DFT results

| formula | symmetry | theory | ΔH<sub>f</sub> [eV atom⁻¹] |
|---|---|---|---|
| AlGa3Sb2As2 | Amm2 | HSE06 hybrid DFT | -0.3 |